Q: What does r2SCAN+rVV10 give for CaAg₂LiBr₆ in P1̄?
A: The mean atomic volume is 26.8 Å³/atom.

Task: estimate the r2SCAN+U result for LiMnP2O7 in C2.
Answer: valence-band separation Ev1 − Ev2 within the VBM spin channel 0.43 eV

Task: estimate the r2SCAN meta-GGA result for YCuZnSi2 in I-4m2.
Answer: volume-specific absorption cross-section σ_abs/V of a small sphere in H₂O (400–700 nm) 13 μm²/μm³ and volume-specific absorption cross-section σ_abs/V of a small sphere in H₂O (700–1350 nm) 5.8 μm²/μm³

Q: What does r2SCAN+rVV10 give for HgCu₂GeTe₂Se₂ in Fmm2?
A: The volume-specific absorption cross-section σ_abs/V of a small sphere in H₂O (400–700 nm) is 9.8 μm²/μm³ and the volume-specific absorption cross-section σ_abs/V of a small sphere in H₂O (700–1350 nm) is 4.4 μm²/μm³.

Task: estimate the r2SCAN+rVV10 result for Cs2LiPuCl6 in Fm-3m.
Answer: magnetic moment 0.50 Bohr magnetons per atom

Q: What does r2SCAN+rVV10 give for La3AgN in Cmcm?
A: The mean atoms-in-molecules (AIM) basin volume for La is 26.3 Å³, the mean atoms-in-molecules (AIM) basin volume for Ag is 34.6 Å³ and the mean atoms-in-molecules (AIM) basin volume for N is 15.3 Å³.

Task: estimate the r2SCAN+rVV10 result for chromium ditelluride in C2/m.
Answer: shortest Cr–Te distance 2.68 Å

Q: What does r2SCAN meta-GGA give for Nb2Zn2Al in Cmmm?
A: The interband imaginary permittivity ε″ at 0.5 eV is 49, the interband imaginary permittivity ε″ at 0.75 eV is 38, the interband imaginary permittivity ε″ at 1 eV is 28, the interband imaginary permittivity ε″ at 1.25 eV is 28, the interband imaginary permittivity ε″ at 1.5 eV is 27 and the interband imaginary permittivity ε″ at 2 eV is 23.

Q: What does r2SCAN meta-GGA give for Sn₂NiBa in R3̄m (remark: metallic, and in good metals electrons carry most of the heat)?
A: The electronic thermal conductivity from the Wiedemann–Franz law at 300 K is 35 W m-1 K-1, the K/G is 1.81, the longitudinal acoustic velocity is 3.83 km/s, the shear sound velocity is 2.16 km/s, the average sound velocity is 2.41 km/s, the Debye temperature θD is 238 K and the minimum lattice thermal conductivity κ_min is 0.50 W m-1 K-1.

Task: estimate the r2SCAN meta-GGA result for Sc4Rh12P in Im-3m.
Answer: interband imaginary permittivity ε″ at 3 eV 21 and interband imaginary permittivity ε″ at 5 eV 7.6

Q: What does r2SCAN meta-GGA give for Pt₄CuSe₈ in F4̄3m?
A: The DOS at EF is 0.39 per eV per atom.

Task: estimate the HSE06 hybrid DFT result for strontium monofluoride in Fddd.
Answer: calculated energy gap 0.00 eV